Calculated properties

PBE0-D3(BJ)//ωB97X-D3(BJ) gives the gas-phase protolysis GeH4 + CH3C(O)OH → GeH3OC(CH3)(O) + H2 (remark: the same calculation in ωB97M-V missed its lab check on activation energies) an activation enthalpy at 298 K relative to the separated reactants on the singlet surface of 136.2 kJ mol⁻¹. PBEsol ΔSCF on r²SCAN+rVV10 geometries gives a Ge atom (bonded to 4 H) of intact adsorbed GeH4 on clean monoclinic HfO2(001) surface (0.95 nm⁻² coverage) (remark: its lab check passed, but had no case like this; the surface is metastable, as it has a lower form; a 3p hole stands in for the 3d one; at best metastable, as a reacted form is lower) a Ge 3d5/2 core-level binding energy (CLBE, from the surface's pre-adsorption vacuum level, aligned to one measured peak) of 36.58 eV. PBEsol predicts that polar orthorhombic (Pca21) Hf0.5Zr0.5O2 with C on 1.56% of the anion sites and compensating vacancies on 1.56% of the O sites (stress-free, one quasi-random Hf16Zr16CO62 cell, uniform polarization reversal through the tetragonal structure) (remark: not checked against measurements) has a ferroelectric switching barrier of 32.9 meV per formula unit, an energy of the switched state referenced to the as-built state, dopants staying on the same sites of -0.8 meV per formula unit and a half of the polarisation reversal 2P_s along the c-axis of 47.6 μC cm⁻². r2SCAN gives an O vacancy with added H near the interface of orthorhombic Hf0.5Zr0.5O2(100) on amorphous Al2O3 (0.7 Å into the amorphous Al2O3 from interface 1) (remark: one site in one model; a lower structure may be missing; not checked against measurements) a binding energy (positive if bound) relative to a free H atom (Fermi level at mid-gap of orthorhombic Hf0.5Zr0.5O2) of 2.43 eV. r²SCAN on r²SCAN+rVV10 geometries predicts that an O atom (bonded to 3 Ta of the surface) of reacted HCOOH (split into CH2O (on Ta) and O (on Ta)) on bare θ-TaN(0001), ending in Ta (1.12 nm⁻² coverage) (remark: the surface is metastable, as it has a lower form; other products may be lower) has a ground-state Bader charge of O of -1.18 e, an O Bader charge (core-hole state, incl. hole charge) of -0.77 e and an adsorbate Bader electron gain in the core-hole state (overstates charge transfer) of 0.61. r²SCAN+rVV10 predicts that wz-GaN:Mg,Hf with 8.33% Mg and 8.33% Hf as percentages of all cation sites ((0001) film under -2% biaxial strain, one quasirandom Ga40Mg4Hf4N48 supercell, lowest of the unconstrained polarization-reversal paths found, 48 f.u. reversed) has a cell volume per cation at the saddle point of 23.34 Å3, a c/a ratio in the transition-state geometry of 1.702 and a calculated band gap (at the transition state) of 2.3 eV. HISS gives the Sn-vacancy pair (Sn_In–Va_In) in c-In2O3 (at In sites with 6 O neighbors (average 2.18 Å) and 6 O neighbors (average 2.19 Å), spin moment 1 μB in the -1 charge state and 0 μB in the -2 charge state, with the -2 charge state in a metastable structure) (remark: one charge is never the lowest (negative U); the host also self-traps holes; such values missed their lab check) an emission FWHM at 0 K for hole capture in charge state -2 of 0.50 eV. PBEsol gives a 4-atom rhodium cluster on the α-cristobalite SiO2(101) surface functionalized with 4.9 NH2 groups per nm² (unreacted with the surface) (remark: the same calculation in r2SCAN+rVV10 missed its lab check; may include a change of the surface itself; rests on an intact structure that is metastable against reacting with the surface; the surface is metastable, as it has a lower form; the flat form isn't level) an energy of the non-flat (heaped or upright) geometry referenced to the flat-lying geometry of 0.09 eV. HSE06 ΔSCF on r²SCAN geometries predicts that Ge on Y's site next to Zr on Y's site in cubic Y2O3 (space group Ia-3) (charge 0, on the Y site with 6 O at 2.28 Å and the Y site with 6 O at 2.25 to 2.33 Å, atom: Zr with 6 O at 2.00 to 2.30 Å, part of the defect) (remark: such values missed their lab check, which had only other elements) has a ΔE_B(Zr 3d) relative to Zr_Y (q = +1) of -0.73 eV. r²SCAN+rVV10 on rescaled r²SCAN geometries gives the F interstitial (F_i) in Nb4N3 (space group I4/mmm, #139) (energetically most favorable site, F supplied by HF precursor, H2 given off) (remark: not checked against measurements; the lowest interstitial has a host atom off its site, which may take a high barrier to reach) a dissolution energy neglecting zero-point vibrations of 1.63 eV and a dissolution energy with r2SCAN zero-point correction of 1.56 eV. r²SCAN+rVV10 predicts that the reaction NH3(g) → NH2* + H* (dissociative adsorption; NH2 goes to the In atom and H to the N atom) at two bonded surface atoms (bare In and bare N) on InN(11-20) clean surface (cell cross-section 1.40 nm² parallel to the surface) has a transition-state interatomic distance of the N–In bond made in the reaction of 2.18 Å, a transition-state interatomic distance of the H–N bond made in the reaction of 1.31 Å, a d(N–H) at the TS (bond cleaved) of 1.34 Å and a lower bound on the imaginary frequency of the transition state of 1414 cm⁻¹. LAK ΔSCF on r²SCAN geometries gives an O atom (neighbours Ga at 1.83 Å (which has 4 O), Ga at 1.96 Å (4 O), In at 2.16 Å (4 O); 2.37 Å from the defect) at interstitial H (charge -1; as H on metal; nearest metals Ga at 1.7 Å, In at 1.9 Å, In at 2.3 Å, Zn at 3.2 Å and Ga at 3.5 Å) in amorphous phase of In-Ga-Zn-O with 3:1:2 cation stoichiometry (remark: not checked against measurements; a learned potential made the glass; usually not the lowest form at this charge; without the cell's charged background, about 0.2 eV higher per unit of positive charge) an oxygen 1s core-level binding energy minus its mean value in the film without defects of 0.33 eV. r²SCAN with HSE06 band edges gives C incorporated on the Zn sublattice (C_Zn) in MgZnO2 (space group Pmc21, #26) (ordered alloy) (remark: a charge may not be stable; the host's gap may be too narrow) a (0/+2) charge transition level above the VBM of 3.33 eV and a (0/+2) charge transition level below the CBM of 0.53 eV. r²SCAN+rVV10 predicts that the perovskite modification of SrTiO3 ((110) epitaxial film at a biaxial misfit strain of 0%, R3c phase, pseudocubic axes chosen so that a ≤ b) (remark: this method missed its lab check; functionals disagree on how polar it is; the cell is polar, so this may be a frozen ferroelectric's response; its symmetry isn't settled; r2SCAN+rVV10 missed a lab check of how strain shifts anatase's soft mode; omits the quantum motion that keeps real SrTiO3 non-polar) has a b-axis soft-mode frequency of 18 cm⁻¹, a soft-mode dielectric strength normalised to the sum over all polar phonons (E ∥ a) of 0.36 and a b-axis soft-mode contribution normalized to the b-axis ionic dielectric constant of 0.36. binary-encounter-Bethe (BEB) theory on G0W0 levels//ωB97X-D3(BJ) predicts that gaseous GeHI (name: iodogermylene) (remark: not checked against measurements) has an electron-impact total ionization cross section (TICS) at 70 eV of 10.0 Å², an electron-impact total ionization cross section (TICS) at 100 eV of 9.00 Å², an electron-impact total ionization cross section (TICS) at 200 eV of 6.38 Å², an electron-impact total ionization cross section (TICS) at 500 eV of 3.43 Å² and an electron-impact total ionization cross section (TICS) at 1000 eV of 2.00 Å². HSE06 gives near-interfacial oxygen vacancy in the HfO2/GaN(0001) system (HfO2/GaN interface #1 (Ga-polar, (0001)), 0.8 Å on the amorphous HfO2 side, bonded to 1Ga+2Hf) (remark: one site in one model; a metastable level; includes a wider rearrangement of the stack; not converged with the cell's size; this method missed its lab check) an E_t − E_v (+1/0), GaN of 2.01 eV, a trap depth below the GaN conduction band edge, +1/0 transition of 1.20 eV, a trap energy E_T − E_V for the +1/0 transition, with respect to the a-HfO2 valence band of 3.02 eV and an E_CBM(a-HfO2) − ε(+1/0) of 2.53 eV. LAK with a full core hole on r²SCAN geometries predicts that an O atom (of a hydroxyl; neighbours Ga at 1.87 Å (which has 4 O), In at 2.25 Å (6 O); H at 0.971 Å; 0.97 Å from the defect) at interstitial H (charge +1; as a hydroxyl; nearest metals Ga at 2.3 Å, In at 2.8 Å, Ga at 3.0 Å, Zn at 3.1 Å and Ga at 3.2 Å) in amorphous phase of In-Ga-Zn-O with 1:4:1 cation stoichiometry (spectrum broadened by 1 eV, photon energies calibrated using the experimental ZnO peak) (remark: such values missed their lab check; a learned potential made the glass; includes a lasting rearrangement of the glass) has an E_onset (O K-edge, σ = 0.25 Mb) of 533.99 eV, a center of mass of the O K-edge XAS spectrum between 528 and 548 eV of 539.05 eV, a X-ray absorption peak energy E_p (O K edge, 1st of 2 peaks) of 535.8 eV and a position of the 2nd of 2 oxygen K-edge absorption peaks of 537.7 eV. ωB97M-V/C-PCM//B3LYP-D4 gives Si–O bond cleavage in water of the SiON model cluster Si(NH2)2(OH)–OSiH3 by two equivalents of HF (3 additional explicit water molecules, 1 M preassociated etchant, associative pathway) (remark: this method missed its lab check; the change with temperature is unreliable; probably overstates the barrier, as another protonated group would leave first) a log10(k_Eyring/s⁻¹) per bond at 80 °C with 1 mol/L pre-associated etchant of -0.3. r2SCAN gives the Ag-Al pair (Ag_Zn–Al_Zn) in wurtzite ZnO (charge 0, C1 symmetry, local vibrational mode: the 5th highest of 8, mostly of atoms other than the defect's Al, in a phonon gap) a kinetic energy fraction of the mode localized on a Zn atom near the defect of 0.03. r2SCAN predicts that an isolated [100] wire in vacuum, 0.45 nm in diameter, of ZrN (space group Fm-3m, #225) (Zr3N3 per period, 6 atoms in total) (remark: magnetic here, unlike the bulk, perhaps spuriously; another spin state competes) has a max. site magnetic moment of 0.07 μB, a minimum local magnetic moment (negative if antiparallel to the largest) of -0.01 μB and a Σμ_i over all atoms in the 6-atom cell of 0.16 μB. HISS predicts that an O vacancy near the interface of a Hf0.5Zr0.5O2 and SiO2 bilayer on Si(001), Hf0.5Zr0.5O2 outermost (first SiO2/a-Hf0.5Zr0.5O2 interface (no. 2), 1.7 Å inside the Hf0.5Zr0.5O2, site coordination 3 Hf) (remark: one site in one model; shallow levels aren't counted; a lower structure may be missing) has an energetically favored charge state with E_F at the VBM of silicon of 2 e and a thermodynamically stable charge state for E_F at the Si CBM of 0.00 e. r²SCAN on r²SCAN+rVV10 geometries predicts that the reaction Al-O + H2O → Al-OH + H-O of one molecule with one Al-O bond in a-LaAlO3 (at one 1.76 Å bond picked for a low transition state and for a low product, with the attacked Al bonded to 4 O, and the leaving O to 2 Al and 1 La at angles of 95° and 121° to the bond) (remark: barely checked against measurements; a learned potential made the glass; other bonds change too; probably about 0.2 eV too low, to judge by coupled cluster on molecules; the search is unsure in glasses with a metal; includes the molecule's move from another atom, where it may react more easily; next to no barrier is left with zero-point energy; the attacked bond doesn't fully break) has an activation energy relative to the molecule's lowest-energy state next to the bond of 0.05 eV. PBEsol predicts that Nb_i at the pure edge dislocation, b = (1/2)⟨111⟩, in Nb (space group Im-3m, #229) (dislocation with b = 1/2⟨111⟩ lying along ⟨112⟩ in the (110) slip plane, defect–image distance 8.0 Å along the line) has a distance from the dislocation core center to the most stable site of 1.6 Å and a Voronoi excess volume of its most favourable core site before segregation of 6.3 %. binary-encounter-Bethe (BEB) theory on G0W0 levels//ωB97X-D3(BJ) predicts that gaseous GeH3(tBu) (name: (tert-butyl)germane) (remark: this method missed its lab check) has a maximum total electron ionization cross section σ_max of 16.6 Å². r2SCAN predicts that an O atom (bonded to 3 In and 1 Zn; 2.61 Å from the defect) at an O vacancy (charge +2; the missing O was bonded to 2 In and 1 Zn; nearest metals Zn at 2.1 Å, In at 2.5 Å, In at 2.5 Å, Zn at 2.6 Å and In at 3.4 Å) in indium zinc oxide (amorphous, 5 In per 1 Zn) (remark: not checked against measurements; a learned potential made the glass; without the cell's charged background, about 0.2 eV higher per unit of positive charge; with the core hole its sign may differ) has an initial-state O 1s core-level binding energy shift relative to the O average in the defect-free film of 0.15 eV and an initial-state ΔBE(O 1s) vs. the same atom without the defect of 0.11 eV. HSE06 on r²SCAN geometries predicts that GaP (F-43m) with Te on 3.12% of the P sites (7.7×10²⁰ cm⁻³) (periodic array of neutral dopants, at the undoped r2SCAN lattice, no spin-orbit coupling) (remark: this method missed its lab check; the sampled k-points may miss some valleys) has an optical mass of the pristine host at the same free-electron density with compensating jellium of 0.418 m0 and an unscreened ω_p of the jellium-compensated pristine host at equal electron concentration of 1.60 eV. PBE0-D3(BJ)/SMD//B3LYP-D4 with 12 explicit outer waters predicts that the reaction [Cu(C2H3N3)2(H2O)3]²⁺ ⇌ [Cu(C2H2N3)(C2H3N3)(H2O)3]⁺ + H⁺ in aqueous solution (ligand, in any protonation state: 1,2,4-triazole) (remark: the same calculation in ωB97M-V/SMD missed its lab check; the method's mean absolute error on like measurements is 2.2 log units) has a pKa value at 25 °C of 2.3. RPBE//rev-vdW-DF2 gives the reaction CoCp(CO)2* → Co(CO)2* + (Cp)* on Co(0001) (remark: this method puts whole depositions too far uphill) an energy change of the surface reaction, each species adsorbed on its own of 0.21 eV. ωB97X-D3(BJ) predicts that the product complex of the gas-phase ligand exchange Mo(N(CH3)2)4 + AlH3 → MoH(N(CH3)2)3 + AlH2(N(CH3)2) (singlet) has an entropy relative to the separated reactants at 298 K and 1 bar of -172.4 J/(mol K), a r_N–Al (extra reactant–reactant bond) of 1.91 Å, a Mayer bond order of the additional N–Al bond between the two reactants of 0.67 and a Hirshfeld fragment charge (first reactant) of 0.22 e. PBEsol gives the band of the O-H stretch of OH bonded to Si (5 modes per cell) at the reacting site before the step O-H* + MoO2Cl2 → O-MoO2Cl* + HCl on fully OH-passivated Si(111) (one group on each first-layer atom) (cell covering 1.2 square nanometres) (remark: an idealized termination) a ⟨d⟩ of the stretching bonds of 0.975 Å. r2SCAN gives Zn diffusion along the Σ17 (410)[001] symmetric tilt grain boundary in fcc Cu (remark: this method missed its lab check) a solute segregation energy from the preferred site in bulk copper (negative for binding) of -0.19 eV. HSE06 on r²SCAN+rVV10 geometries gives Sr-doped m-Hf0.75Zr0.25O2 (P21/c), 3.12 cat% Sr, with 1.56% compensating O vacancies (0 GPa, Hf23Zr8SrO63 quasirandom supercell, single configuration) (remark: not checked against measurements) a top of the occupied states relative to that of the polar Pca2_1 phase, anion-aligned of 0.04 eV and a conduction band edge relative to that of the polar Pca21 phase, with levels aligned at the anions of 0.20 eV.